We ran r2SCAN meta-GGA on a C interstitial in V (#229) (most stable site, C next to 6 V, C taken from CH4 with release of H2) (remark: this method missed its lab check on heats of solution; run without spin, though r2SCAN would give the crystal moments) and found that its energy of solution ΔE_sol (ZPE not included) is 0.10 eV and its heat of solution with zero-point correction is -0.45 eV.
We ran r²SCAN+rVV10 on r²SCAN geometries on an extra Rh atom in hydrogenated amorphous silicon nitride (SiN:H) with 20% H (charge +3, Fermi level at mid-gap, mean over cells' lowest sites) (remark: not checked against measurements; the glass is a bond-switching model; the glass settled further in some cells; the guest binds to a flaw of the glass in some cells) and found that its formation energy with μ_Rh = E(bulk Rh) is 6.35 eV and its solution energy (atomic Rh reference) is 0.56 eV.
When an I interstitial in TiN (#225) (most stable site, I takes a site of N and pushes that atom out, I next to 6 Ti and 13 N, host N displaced off the lattice sites, I taken from HI with release of H2) is calculated with r²SCAN+rVV10 on rescaled r²SCAN geometries (remark: not checked against measurements; the small cell strains the interstitial, raising its energy), the energy of solution ΔE_sol (ZPE not included) is 14.99 eV and the solution energy including r2SCAN zero-point energy is 15.03 eV.
When an extra Al atom in OSG (SiCOH) in which one quarter of the bridges are CH₂ (charge +3, Fermi level at mid-gap, mean over cells' lowest sites) is calculated with HSE06 on r²SCAN geometries (remark: not checked against measurements; the glass is a bond-switching model), the solution energy (atomic Al reference) is 2.09 eV.
We ran RPBE on r²SCAN geometries on an Rh atom dissolved interstitially in amorphous W₆₄B₂₀N₁₆ (relaxed from the largest voids, mean over sites) (remark: not checked against measurements; a learned potential made the glass) and found that its formation energy with μ_Rh = E(bulk Rh) is 0.22 eV.
When an Ni atom dissolved interstitially in amorphous CaMgSi₂O₆ (charge +3, Fermi level at mid-gap, mean over cells' lowest sites) is calculated with DD-PBE0 on r²SCAN geometries (remark: not checked against measurements; a learned potential made the glass; an electronic state is unsure), the solution energy (atomic Ni reference) is 0.09 eV.
When an Mo atom dissolved interstitially in amorphous W₂N (relaxed from the largest voids, mean over sites) is calculated with RPBE on r²SCAN geometries (remark: not checked against measurements; a learned potential made the glass; the glass settled further at some sites), the formation energy with μ_Mo = E(bulk Mo) is 0.66 eV.
When one Zn atom inserted into an a-C:H network containing 36% hydrogen (charge 0, mean over cells' lowest sites) is calculated with HSE06 on r²SCAN geometries (remark: not checked against measurements; the glass is a bond-switching model; the glass settled further in some cells), the solution energy (atomic Zn reference) is 0.76 eV.
When an extra Mo atom in amorphous silicon oxycarbide with 9% C and no H (charge +3, Fermi level at mid-gap, mean over cells' lowest sites) is calculated with HSE06 on r²SCAN geometries (remark: not checked against measurements; the glass is a bond-switching model), the solution energy (atomic Mo reference) is 1.98 eV.
We ran r2SCAN meta-GGA on the V_Ti–H complex in TiSi₂ (#63) (H next to 2 Si and 2 Ti, including the vacancy's formation, H taken from H2 gas, removed Ti referred to the pure element) (remark: not checked against measurements) and found that its energy of solution ΔE_sol (ZPE not included) is 3.73 eV and its heat of solution with zero-point correction is 3.75 eV.
We ran PBE0-D3(BJ) on r²SCAN+rVV10 geometries on one HF molecule in fluorinated silicate glass (SiOF) containing 7 at.% F (Si₃₆F₈O₆₈ cell) (at one cell's lowest site, centred 2.65 Å from the nearest atom of the undisturbed glass, closest contact H to O 1.71 Å) (remark: not checked against measurements; the glass is a bond-switching model) and found that its E(host + dissolved gas) − E(host) − E(free gas) is -0.40 eV.
We ran RPBE on r²SCAN geometries on an Ru atom dissolved interstitially in amorphous Ti₄₂Si₈N₅₀ (relaxed from the largest voids, mean over sites) (remark: not checked against measurements; a learned potential made the glass) and found that its formation energy with μ_Ru = E(bulk Ru) is 0.92 eV.
We ran r2SCAN meta-GGA on W incorporated on the Si sublattice in TaSi₂ (#180) (remark: not checked against measurements) and found that its E_sol(W), μ_W = E_bulk(W), μ_Si = E_bulk(Si) is 2.64 eV.
When Ag on Sc's site in Al3Sc (Pm-3m) is calculated with PBEsol on r²SCAN geometries (remark: not checked against measurements), the E_sol(Ag), μ_Ag = E_bulk(Ag), μ_Sc = E_bulk(Sc) is 2.77 eV.
We ran HSE06 on r²SCAN geometries on an extra Sr atom in organosilicate glass (SiCOH) with one methyl group to each Si (charge +1, Fermi level at mid-gap, mean over cells' lowest sites) (remark: not checked against measurements; the glass is a bond-switching model) and found that its solution energy (atomic Sr reference) is -1.50 eV.
We ran r2SCAN meta-GGA on Ag incorporated on the Ti sublattice in TiC (#225) (rich limits set by the pure elements or spontaneous vacancies, ignoring other compounds) (remark: not checked against measurements) and found that its Ag impurity formation energy in the Ti-rich limit, referenced to bulk Ag is 6.46 eV and its Ag impurity formation energy in the C-rich limit, referenced to bulk Ag is 5.66 eV.
When O trapped at a vacancy of Rh in RhSi (Pnma) (O next to 3 Si, including the vacancy's formation, O taken from H2O with release of H2, removed Rh referred to the pure element) is calculated with PBEsol on rescaled r²SCAN geometries (remark: not checked against measurements), the energy of solution ΔE_sol (ZPE not included) is 2.81 eV and the solution energy including r2SCAN zero-point energy is 2.61 eV.
We ran r2SCAN meta-GGA on an extra Ir atom in amorphous W64B20N16 (relaxed from the largest voids, mean over sites) (remark: not checked against measurements; a learned potential made the glass) and found that its formation energy with μ_Ir = E(bulk Ir) is 0.14 eV.
When P bound to a monovacancy in Cu (#225) (P next to 12 Cu, including the vacancy's formation, P taken from P2 gas) is calculated with r2SCAN meta-GGA (remark: not checked against measurements), the energy of solution ΔE_sol (ZPE not included) is -0.90 eV and the heat of solution with zero-point correction is -0.89 eV.
When interstitial F in TaN (P-62m) (most stable site, F next to 4 Ta and 6 N, F taken from HF with release of H2) is calculated with r²SCAN+rVV10 on rescaled r²SCAN geometries (remark: not checked against measurements), the energy of solution ΔE_sol (ZPE not included) is 1.56 eV and the solution energy including r2SCAN zero-point energy is 1.54 eV.
We ran r²SCAN+rVV10 on rescaled r²SCAN geometries on H trapped at a vacancy of Al in Ti2AlC (P63/mmc) (H next to 3 Ti, including the vacancy's formation, H taken from H2 gas, removed Al referred to the pure element) (remark: not checked against measurements) and found that its energy of solution ΔE_sol (ZPE not included) is 2.07 eV and its solution energy including r2SCAN zero-point energy is 2.14 eV.
When an Sn atom dissolved interstitially in amorphous Ta₅₀C₂₅N₂₅ (relaxed from the largest voids, mean over sites) is calculated with r2SCAN meta-GGA (remark: not checked against measurements; a learned potential made the glass; the glass settled further at some sites), the formation energy with μ_Sn = E(bulk Sn) is 2.21 eV.
We ran RPBE on r²SCAN geometries on Ru on N's site in Ta2N (P-31m) (the lowest of the inequivalent sites) (remark: not checked against measurements) and found that its dissolution energy of Ru with bulk Ru and N₂ as reference states is 6.49 eV.
We ran RPBE on rescaled r²SCAN geometries on the V_Si–O complex in TiSi (#62) (O next to 5 Ti, including the vacancy's formation, O taken from H2O with release of H2, removed Si referred to the pure element) (remark: not checked against measurements) and found that its energy of solution ΔE_sol (ZPE not included) is 1.13 eV and its solution energy including r2SCAN zero-point energy is 0.91 eV.